{"formula": "triclinic Ag5In2Sn2 intermetallic", "sg": "P-1", "case": "(010) face, slab thickness = 15.2 Å", "xc": "r²SCAN", "WF [eV]": 4.09}